Calculated properties

## Si3H8(ads) → SiH3SiH2SiH2(ads) + H(ads) on C54-TiSi2(131) (Si/Ti termination, a < b < c)
rev-vdW-DF2 results
remark: it probably has a faster way to split
silicon-hydrogen distance in the activated complex (bond being broken): 1.93 Å
absolute value of the transition-state imaginary frequency, frozen slab: 445 cm-1
net atomic Bader charges summed over the adsorbate in the transition state: -1.19 e
ZPE correction to the forward barrier: -0.09 eV

## gaseous TiF(NH3)⁻, triplet, anion of: amminefluorotitanium
ωB97M-V//ωB97X-D3(BJ) results
remark: the singlet is spin-contaminated, so the true gap is probably about twice this
ΔE_elec(singlet − triplet): 0.42 eV

## Al2O3(0001) (α phase, clean surface), Zn atom (in C2H5Zn; bonded to C, and to 3 O of the surface) of reacted ZnEt2 (split into C2H5Zn (on O) and C2H5 (on Al)), coverage 0.73 per nm²
PBEsol ΔSCF on r²SCAN+rVV10 geometries results
remark: not checked against measurements; other products may be lower
core-level Zn 2p3/2 binding-energy shift (relative to Zn bonded to 2 C in gaseous ZnEt2): -1.76 eV

## clean amorphous InGaZnO4, surface Zn atom (bonded to 3 O, and to F of the adsorbate; 1.6 Å below the adsorbate-free surface's top heavy atom) beside intact adsorbed BF3, coverage 0.86 per nm²
r²SCAN+rVV10 results
remark: one small patch, and a learned potential made the glass
length of the shortest zinc–oxygen bond: 1.89 Å
longest Zn–O bond length: 2.02 Å
bond length between surface Zn and adsorbate F: 2.02 Å

## Ir(111), with a quarter layer of O in fcc hollows (2×2), surface O atom (bonded to N of the adsorbate; 1.9 Å above the adsorbate-free surface's top heavy atom) beside reacted NF3 (split into NO (with O from the slab, with no bond to the surface) and 3 × F (on Ir)), coverage 0.98 per nm²
r²SCAN on r²SCAN+rVV10 geometries results
remark: other products may be lower
ground-state Bader charge of O: -0.56 e
net Bader charge of the core-ionized oxygen atom, core-hole charge included: -0.47 e

## alpha-quartz silica in P3_221, interstitial Na (Na_i), charge 0, spin 1/2, about C1 symmetry, nucleus: O with 2 Si at 1.60 to 1.61 Å, 3.73 Å from the atom with the most spin
HSE06 results
remark: this charge is never the stable one
¹⁷O isotropic hyperfine coupling constant: -11.0 MHz
¹⁷O anisotropic HFCC A_aniso (A∥ = A_iso + 2A_aniso): -1.00 MHz
¹⁷O C_Q: -5.53 MHz
quadrupolar asymmetry parameter η_Q: 0.15
net unpaired spin inside the atomic Voronoi polyhedron: 0.027 electrons
s-orbital spin population in the atom's PAW sphere: 0.001 electrons

## amorphous HfO2 with 6.7 OH/nm², reaction O-H* + HfCl4 → O-HfCl3* + HCl at a full inhibitor layer of butylphosphonic acid (bound by BuPO3H2 + OH* → PC4H10O3* + H2O; 3.3 per nm²), 1.19 nm² cell
ωB97M-V//r²SCAN+rVV10 results
remark: not checked against measurements; one patch of a glass that a learned potential made
energy change of reaction from isolated reactants to adsorbed products: -0.73 eV
reaction energy from the separated reactants to the separated products: -0.92 eV

## formation of [WOF5(OH)]²⁻ from [WO2F4]²⁻ and HF in aqueous solution
r²SCAN-D4/SMD//B3LYP-D4 with 12 explicit outer waters results
remark: not checked against measurements, and ωB97M-V/SMD's mean absolute error on binding constants is 1.8 log units
log10 equilibrium constant (25 °C): -8.9

## conversion of one MoF6(g) with 3 HCHO(g) to Mo(s), releasing 3 CO(g) and 6 HF(g)
optB88-vdW//rev-vdW-DF2 results
remark: this method missed its lab check, putting depositions too far uphill
ΔE_el for the reaction: 2.98 eV
Gibbs free energy of reaction at 200 °C and 1 bar partial pressure of each gas: -0.52 eV
Gibbs free energy of reaction at 300 °C and 1 bar partial pressure of each gas: -1.22 eV
Gibbs free energy of reaction at 400 °C and 1 bar partial pressure of each gas: -1.92 eV

## lanthanum-doped zinc blende Al0.75Sc0.25N, 4.17 at.% on the cation sublattice, stress-free, one quasi-random Al34Sc12La2N48 cell
r²SCAN+rVV10 results
remark: not checked against measurements
E − E_wz: 112.3 meV per formula unit

## the reaction Al(CH3)2Cl* → Al(CH3)Cl* + CH3* on Al-terminated θ-CuAl2(001) precovered with 21.9 Cu per nm², 1.46 nm² cell
optB88-vdW//rev-vdW-DF2 results
remark: the same calculation in rev-vdW-DF2 missed its lab check on clean surfaces' barriers; the layer has a lower arrangement that the search missed; the barrier may be too high, as the path starts above the reactants' lowest state; the surface itself rearranges; counts from the reactant's rearranged layer; the top may be too high, as its layer is in a higher form than the reactant's; the layer is metastable
E_a,app (from the gas-phase reactant): -0.79 eV
change in apparent activation energy relative to the clean surface, both measured from the gas phase: 0.20 eV

## one Pb atom on a free-standing trigonal-prismatic (1H) WS2 monolayer with two adjacent S top-bottom pairs missing
rev-vdW-DF2 on r²SCAN+rVV10 geometries results
remark: not checked against measurements
through-plane migration barrier across the sheet from the landing site: 4.49 eV

## the reaction CH3NH2* → CH3NH* + H* on W(110)
rev-vdW-DF2 results
nitrogen-hydrogen distance in the activated complex (bond being broken): 1.33 Å
absolute value of the transition-state imaginary frequency, frozen slab: 1259 cm-1
net atomic Bader charges summed over the adsorbate in the transition state: -0.29 e
ZPE correction to the forward barrier: -0.20 eV

## CsCl-type LiHg in Pm-3m, r2SCAN structure
r²SCAN+SOC + Boltzmann transport with a constant mean free path results
remark: the same calculation in r2SCAN missed its lab check
apparent Hall density at T = 295 K based on the magnitude of the average R_H: 13.7 ×10²² cm⁻³
295 K Hall mobility per nm of MFP: 0.481 cm2/V·s

## parallel bilayer InSe sliding from the AbbA BccB to the AbbA CaaC configuration, sites lettered from the bottom, anions in capitals
rev-vdW-DF2 results
remark: not checked against measurements; sensitive to the choice of valence shells
interlayer binding energy: 15.84 meV/Å^2
interlayer sliding barrier: 19.81 meV per unit cell
interlayer slip barrier per unit interface area: 1.405 meV/Å^2
ideal interlayer shear strength: 302 MPa

## 2H-aluminum nitride, Fe on the Al site (Fe_Al), charge +1, 4 unpaired electrons, no free-carrier scattering, 1e20 defects/cm³, averaged over directions
HSE06 (partly with r²SCAN force constants) + T-matrix and Boltzmann transport results
remark: the same calculation in r2SCAN missed its lab check on dopants that give free carriers; the defect's scattering is probably a little low; leaves out scattering by the defect's spin or reorientation
phonon heat conductivity at a temperature of 200 K: 244 W/m-K
phonon heat conductivity at a temperature of 400 K: 123 W/m-K
phonon heat conductivity at a temperature of 600 K: 86.3 W/m-K

## (44-5)/(-2-27)[1-10] Σ3 asymmetric tilt GB in CsCl-structured RuAl
r2SCAN results
largest interstitial void radius, measured to the nearest nucleus: 2.05 Å

## β-Si3N4(0001) with Si-H and NH surface densities of 6.0 and 6.0 nm⁻², reaction BuSH → SBu* + H* (by S-H scission, opening one of the surface's Si-N bonds; BuSH = butanethiol), 1.50 nm² cell, gas at 10 Pa
transition-state theory on optB88-vdW//r²SCAN+rVV10 results
remark: r2SCAN+rVV10 missed its lab check on sticking probabilities; a lower path may exist; the product can fall back, so it assumes a further step that takes 1 s; with estimated vibrations
base-10 logarithm of the per-site net rate in s⁻¹ at 150 °C, assuming no competing reactions: -20.6
base-10 logarithm of the per-site net rate in s⁻¹ at 250 °C, assuming no competing reactions: -19.3
base-10 logarithm of the per-site net rate in s⁻¹ at 350 °C, assuming no competing reactions: -18.5
base-10 logarithm of the per-site net rate in s⁻¹ at 450 °C, assuming no competing reactions: -17.8

## amorphous In-Ga-Zn-O (In:Ga:Zn = 3:1:1), Ga atom (bonded to 4 O; 3.76 Å from the defect) at interstitial H (charge -1; as a hydroxyl; nearest metals Ga at 2.4 Å, Zn at 2.7 Å, Ga at 2.8 Å, Zn at 2.8 Å and Zn at 3.0 Å)
LAK on r²SCAN geometries results
remark: such values missed their lab check; a learned potential made the glass; it may ionize in a larger cell; metals trap two of the electrons, and in HSE06 such forms are almost never as stable as charge +1; includes a lasting rearrangement of the glass
⁷¹Ga C_Q: 20.0 MHz

## gaseous ReO(OMe), name: methoxooxorhenium
B2GP-PLYP-D3(BJ)//ωB97X-D3(BJ) results
remark: the singlet is spin-contaminated, so the true gap is probably about twice this
ΔE_elec(singlet − triplet): 0.29 eV

## diamond cubic silicon, C–H complex (C_Si–H_i), charge +1, C3v symmetry, local vibrational mode: the 4th highest of 4
r2SCAN results
Δω_harm (H→D at the defect): -9.2 cm-1
harmonic H/D frequency ratio with the defect's H replaced by D: 1.017
harmonic isotopic shift Δν relative to ¹²C on ¹³C labeling of the defect's C atom: -9.3 cm-1

## disordered RuO2 layer on Ru(0001), with 3.8 OH per nm² (a model of ruthenium's native oxide), MoOCl4 adsorbed, 1.57 nm² cell
transition-state theory on r²SCAN+rVV10 results
remark: not checked against measurements; includes a rearrangement of the surface; its electronic state is in doubt; one patch of a glass that a learned potential made; with estimated vibrations
Arrhenius activation energy of molecular desorption at 250 °C: 2.59 eV
log10(ν_des / s⁻¹) for desorption of the intact molecule at 250 °C: 18.4
decadic logarithm of the molecular desorption rate constant in s⁻¹ at 150 °C: -12.5
decadic logarithm of the molecular desorption rate constant in s⁻¹ at 250 °C: -6.5
decadic logarithm of the molecular desorption rate constant in s⁻¹ at 350 °C: -2.6
decadic logarithm of the molecular desorption rate constant in s⁻¹ at 450 °C: 0.3

## zinc atom replacing tungsten in a free-standing 2H-WSe2 monolayer
r²SCAN+rVV10 results
remark: such values missed their lab check
(0/+) charge transition level above the VBM: 0.01 eV
(0/+) charge transition level below the CBM: 1.69 eV
vacuum-referenced (+1/0) charge transition level: -5.33 eV
(-/0) charge transition level above the VBM: 0.81 eV
(-/0) charge transition level below the CBM: 0.89 eV
vacuum-referenced (0/-1) charge transition level: -4.53 eV

## orthorhombic tantalum(V) nitride, interstitial Cr (Cr_i)
r2SCAN results
nearest-neighbour distance d_NN of Cr (neighbour: N), charge +6: 1.70 Å
nearest-neighbour distance d_NN of Cr (neighbour: N), charge +4: 2.00 Å
nearest-neighbour distance d_NN of Cr (neighbour: N), charge +3: 2.04 Å
nearest-neighbour distance d_NN of Cr (neighbour: N), charge +2: 2.14 Å
nearest-neighbour distance d_NN of Cr (neighbour: N), charge +1: 2.06 Å

## gaseous [(InF3)2]⁻, doublet, rearranged, anion of: indium trifluoride dimer
ωB97X-D3(BJ) results
lowest Hirshfeld atomic spin density among the F atoms: 0.00
maximum Hirshfeld atomic spin population for F: 0.12

## amorphous Si2N2O with 1.7 NH2, 3.4 OH and 3.4 NH per nm², etch step (*NH)(*O)SiF2 + H2O(g) → (*NH)SiF2(OH) + *OH (H2O breaking the Si-O back bond; once the site has reacted with 1 HF), at the Si that starts bonded to F at 1.58, F at 1.60, O at 1.62 and N at 1.68 Å, whose 1.62 Å bond breaks, 1.18 nm² cell
rev-vdW-DF2//r²SCAN+rVV10 results
remark: not checked against measurements; one patch of a glass that a learned potential made; one site of one small amorphous model; the surface is metastable, as it has a lower form
ΔE_ads prior to reaction (< 0 when bound): -0.47 eV
reaction energy from separated reactants to product at the most favorable site found: -0.47 eV

## pristine Ru(0001), reaction Ru(tmm)(CO)3 → C7H5O3Ru* + H* (by C-H scission; Ru(tmm)(CO)3 = tricarbonyl(trimethylenemethane)ruthenium) at a full inhibitor layer of butanal (bound by butanal → C4H7O* + ½ H2; 3.8 per nm²), less one molecule per cell,, 1.57 nm² cell, gas at 10 Pa
transition-state theory on optB88-vdW//r²SCAN+rVV10 results
remark: not checked against measurements; an unconfirmed saddle; assumes that the H is carried off; the inhibitors move aside, over an unknown barrier; with estimated vibrations
base-10 logarithm of the per-site net rate in s⁻¹ at 150 °C, assuming no competing reactions: 0.0
base-10 logarithm of the per-site net rate in s⁻¹ at 250 °C, assuming no competing reactions: -0.3
base-10 logarithm of the per-site net rate in s⁻¹ at 350 °C, assuming no competing reactions: -0.4

## (001) surface of SnF4, reaction Sn* + F* + H2(g) → SnH* + HF(g) at a top Sn atom (originally bonded to 6 F), 1.65 nm² cell
ωB97M-V//r²SCAN+rVV10 results
remark: not checked against measurements; a state may be metastable
ΔE_uptake of the ligand: 0.02 eV

## gaseous tetrakis(dimethylamido)molybdenum (Mo(NMe2)4), Mo atom (bonded to 4 N), isolated molecule
r²SCAN ΔSCF on r²SCAN+rVV10 geometries results
remark: its lab check passed, but lacked some of these elements; its calibration, in a metal, may not carry over; less sure for a transition metal in a compound
Mo 3d5/2 XPS binding energy on the vacuum scale with single-line experimental calibration: 233.50 eV

## wurtzite cadmium sulfide in P6_3mc, Ge on the S site (Ge_S)
DD-RSH-CAM results
nearest-neighbour distance d_NN of Ge (neighbour: Cd), charge 0: 2.61 Å
distance of the Ge atom from the lattice site, charge 0: 0.06 Å
nearest-neighbour distance d_NN of Ge (neighbour: Cd), charge -1: 2.55 Å
distance of the Ge atom from the lattice site, charge -1: 0.10 Å
nearest-neighbour distance d_NN of Ge (neighbour: Cd), charge -2: 2.51 Å
distance of the Ge atom from the lattice site, charge -2: 0.03 Å

## Ti(N(CH3)2)3(NH2)Cp adsorbed on N/Ti-terminated TiN(100)
rev-vdW-DF2 results
remark: some starts fell apart, so it may be short-lived
Bader net charge Q_ads: -0.77 e
change in work function due to adsorption of one adsorbate per 1.34 nm²: -0.35 eV
highest harmonic vibrational frequency of the adsorbate: 3422 cm-1

## the gas-phase dissociative ionization e⁻ + Ru(acac)2(CO)2 → Ru(acac)2(CO) + CO⁺ + 2 e⁻, acac: acetylacetonato
B2GP-PLYP-D3(BJ)//ωB97X-D3(BJ) results
remark: not checked against measurements
thermochemical threshold at 0 K: 15.81 eV